DFT results

HSE06 on r2SCAN geometries run on amorphous phase of InGaZnO₄ (3 K/ps quench), Zn atom (bonded to 4 O; 3.54 Å from the defect) at an O vacancy (charge +2; the missing O was bonded to 3 Ga; nearest metals Ga at 1.7 Å, Ga at 2.1 Å, Ga at 2.7 Å, Ga at 2.7 Å and In at 3.3 Å) (remark: such values missed their lab check; a learned potential made the glass; includes a lasting rearrangement of the glass) finished: ⁶⁷Zn quadrupolar coupling constant C_Q = -13.8 MHz